{"compound": "V3HfCN3", "space_group": "P4/mmm", "method": "v2-sregTM", "total magnetic moment per atom [μB per atom]": 0.26}
{"compound": "CrHfCN", "space_group": "R3m", "method": "LDA", "remark": "not the ground state", "total magnetic moment per atom [μB per atom]": 0.46}
{"compound": "CsUAuTe3", "space_group": "Cmcm", "system": "+2.4% biaxial strain in the (010) plane", "method": "PBEsol+SOC", "total magnetic moment per atom [μB per atom]": 0.27}
{"compound": "FeAu", "space_group": "R-3m", "system": "spins alternating (10-11) planes", "method": "PBEsol", "total magnetic moment per atom [μB per atom]": 0.00}
{"compound": "MnCr2O8", "space_group": "P-3", "system": "spins up-up-down", "method": "rev-vdW-DF2", "total magnetic moment per atom [μB per atom]": 0.09}
{"compound": "brunogeierite (GeFe2O4)", "system": "-3% biaxial strain in the (111) plane, other dimensions held", "method": "PBEsol", "total magnetic moment per atom [μB per atom]": 1.14}
{"compound": "WFe2Ni5", "space_group": "I4/mmm", "method": "PBEsol+SOC", "total magnetic moment per atom [μB per atom]": 0.69}
{"compound": "CrFe3Te4", "space_group": "P-43m", "method": "LDA", "remark": "doubtful", "total magnetic moment per atom [μB per atom]": 0.89}
{"compound": "L10 CoNi", "space_group": "P4/mmm", "system": "started as Cmmm", "method": "MS1", "total magnetic moment per atom [μB per atom]": 1.23, "lab value": "Co0.5Ni0.5 (alloy, Fm-3m): saturation moment per atom 1.14 μB"}
{"compound": "VPt2Al4", "space_group": "R-3m", "system": "+3% uniaxial strain along [1-100]", "method": "HISS", "remark": "not the ground state", "total magnetic moment per atom [μB per atom]": 0.00}
{"compound": "Ni2Co4Al3", "space_group": "P-3m1", "system": "on the lattice of Ti2Co4Al3", "method": "r²SCAN", "total magnetic moment per atom [μB per atom]": 0.77}
{"compound": "MnCo2In3", "space_group": "P4/mmm", "method": "r²SCAN", "total magnetic moment per atom [μB per atom]": 0.89}